Q: What does r²SCAN give for Au-site Ga in Pt$_3$Au in Cmmm (1/8 substitution)?
A: The density of states within about 0.4 eV of the Fermi level is 0.998 states/eV per atom.

Q: What does PBEsol give for a neutral vanadium vacancy (next to 4 Ta and 4 V) in TaV$_2$Ru in F$\bar{4}$3m (simulation box of 32 atoms)?
A: The density of states within about 0.4 eV of the Fermi level is 0.784 states/eV per atom.

Q: What does rev-vdW-DF2 give for the (001) PtSbSe surface in P2$_1$3 (9.5-Å-thick slab)?
A: The work function is 4.8 eV.

Experiment gives HfO2 (phase not stated) an electron affinity of 2.5 eV.
Q: What does sX-LDA give for the (100) monoclinic HfO$_2$ surface in P2$_1$/c (10.0-Å-thick slab)?
A: The electron affinity is 3.8 eV.